Calculated properties

HSE06 on r2SCAN geometries run on amorphous InGaZnO4 of low density (4.75 g/cm³), O atom (bonded to 2 In and 1 Ga; 3.62 Å from the defect) at interstitial H (charge +1; as a hydroxyl; nearest metals Zn at 2.6 Å, In at 2.6 Å, In at 2.7 Å, Ga at 3.3 Å and Ga at 3.6 Å) (remark: such values missed their lab check; a learned potential made the glass; includes a lasting rearrangement of the glass) finished: quadrupole coupling C_Q of ¹⁷O = 5.31 MHz
ωB97M(2)//PBE0-D3(BJ) run on gas-phase reaction In(OMe)3 → InH(OMe)2 + HCHO (remark: not checked against measurements) finished: activation enthalpy at 298 K (one step) = 138.2 kJ/mol
r²SCAN run on near-interface oxygen vacancy in a-HfO2/a-InGaZnO4, distance from interface 1 into the amorphous HfO2: 0.0 Å (remark: one site in one model; one charge is only metastable; includes a wider rearrangement of the stack; a lower structure may be missing; the same calculation in HSE06 missed its lab check) finished: transition level above valence band of amorphous InGaZnO4 (+2/+1) = 4.11 eV, transition level above valence band of amorphous InGaZnO4 (+2/0) = 2.54 eV
LAK + Landauer transport run on Zn substituting for Sc at the Σ5 (210)[001] symmetric tilt grain boundary in L12 Al3Sc, segregant areal density 2.68 nm^-2 (remark: the same calculation in r2SCAN missed its lab check on pure metals' clean boundaries; may not be converged) finished: specific resistance added to the clean boundary's = 0.56 fΩ m², specific resistance = 2.12 fΩ m², mean electron reflection probability = 54.9 %, Landauer conductance per area = 0.2590 ×10¹⁵ S/m²
LAK on r2SCAN geometries run on 3C-SiC (F-43m) with N on 3.7% of the C sites (1.8×10²¹ cm⁻³), periodic array of neutral dopants, at the undoped r2SCAN lattice, no spin-orbit coupling (remark: not checked against measurements) finished: dopant scattering potential for electrons (rms matrix element times cell volume, between states 0.96 Å⁻¹ apart and 0.89 eV from the band edge) = 31 eV Å³
HSE06 on r2SCAN+rVV10 geometries run on wz-Al0.67Sc0.33N with a cation-site La concentration of 8.33%, (0001) layer under equibiaxial strain of 0%, one Al28Sc16La4N48 special quasi-random cell, domain-wall-free polarity inversion through the h-BN-like layered structure (remark: not checked against measurements) finished: switching barrier = 303.0 meV per formula unit
r2SCAN+rVV10 + transition-state theory with a kT/h prefactor run on Si dangling bond bonded to two O atoms and one Si atom near the interface between SiO2 and Si(110), 1.4 Å into the amorphous SiO2 from interface 1, total charge 0, reaction: Si-H + H′2 → Si-H′ + HH′ (remark: one path at one site in one model; the same calculation in HSE06 missed its lab check) finished: log10 of the zero-point-corrected forward rate per second (at 125 °C) = -10.9, log10 of the zero-point-corrected forward rate per second (at 400 °C) = -0.9, log10 of the zero-point-corrected reverse rate per second (at 125 °C) = -17.2, log10 of the zero-point-corrected reverse rate per second (at 400 °C) = -4.7
r2SCAN+rVV10 run on amorphous Al2SiO5, one N2 molecule (remark: not checked against measurements; a learned potential made the glass; in some cells a lower path may be missing, or the top is approximate, as no saddle converged) finished: barrier to permeation (highest point of the easiest path through the glass, relative to the free gas, median over 5 cells) = 2.91 eV, barrier to permeation with zero-point energy (highest point of the easiest path through the glass, relative to the free gas, median over 5 cells) = 2.98 eV
PBE0-D3(BJ)/SMD//B3LYP-D4 run on Ge–O bond cleavage in Ge(OH)3-OSiH3 (a cluster model of SiGe oxide) by H2SO4 in aqueous solution, explicit solvation by 3 extra waters, 1 molar etchant in preassociated form, associative channel (remark: this method missed its lab check) finished: Gibbs energy of the third intermediate relative to the separated reactants (adduct, 25 °C) = 33.1 kJ/mol, Gibbs energy of the fourth transition state relative to the separated reactants (Ge-O breaks, 25 °C) = 40.9 kJ/mol, Gibbs energy of the product complex relative to the separated reactants (25 °C) = 34.1 kJ/mol
DD-r2SCAN run on w-aluminium nitride, Al-site vacancy next to Be on the Al site, net magnetization 0 μB (q = -2), 1 μB (q = -3) (remark: the spin is unsure; may be a broken-symmetry spin state; the pair isn't bound at some charges; such values missed their lab check) finished: emission width at 0 K (electron capture at charge -2) = 0.58 eV, emission width at 0 K (hole capture at charge -3) = 0.54 eV
HSE06 run on the Σ9 (111)/(-1-15)[1-10] asymmetric tilt grain boundary in diamond-cubic Ge (remark: from thin grains and few k-points, so it can be tenths of an eV off; the two grains' band edges are offset, which narrows the gap) finished: calculated band gap = 0.13 eV, highest occupied level relative to the bulk valence band maximum = 0.12 eV, lowest empty level relative to the bulk conduction band minimum = -0.38 eV
ωB97X-D3(BJ) run on gaseous CuBr, name: copper monobromide finished: zero-point energy = 0.019 eV, harmonic wavenumber = 305 cm-1
PW6B95-D3(BJ)//ωB97X-D3(BJ) run on gas-phase reaction AlCl3 + N2H4 → Al(NH2NH)Cl2 + HCl finished: reaction enthalpy at 298 K = 39.9 kJ/mol
HSE06-D3//r2SCAN+rVV10 run on N,N'-dimethylacetamidine adsorbed on hydroxylated α-Al2O3(0001), with 15.3 bridging OH per nm², molecularly adsorbed at 0.73 per nm² (remark: not checked against measurements) finished: adsorption energy (negative if bound) = -0.95 eV
rev-vdW-DF2//r2SCAN+rVV10 run on TiN(100) (clean surface), reaction imidazole → C3H3N2* + H* (by C-H scission, with the H going to the surface's N), cell footprint 1.16 nm² (remark: not checked against measurements; its electronic state is in doubt) finished: reaction energy (from the separated reactants to the adsorbed products) = -0.23 eV
r2SCAN molecular dynamics run on bare Cu(111) slab, one impact of a neutral 5 eV Cl atom, normal incidence, aimed 0.1 Å from the topmost Cu atom, impact parameters 0.10 Å to top-layer Cu and 1.36 Å to Cu lying 2.1 Å below the top, slab temperature 0 K, depth measured from the topmost host atom (negative above it) (remark: one trajectory, not a mean) finished: distance from the projectile to its nearest atom (at 1.3 fs) = 3.28 Å, distance from the projectile to its nearest atom (at 11.5 fs) = 2.64 Å, distance from the projectile to its nearest atom (at 21.1 fs) = 1.98 Å, distance from the projectile to its nearest atom (at 30.8 fs) = 1.55 Å, distance from the projectile to its nearest atom (at 41.4 fs) = 2.04 Å, distance from the projectile to its nearest atom (at 67.6 fs) = 3.15 Å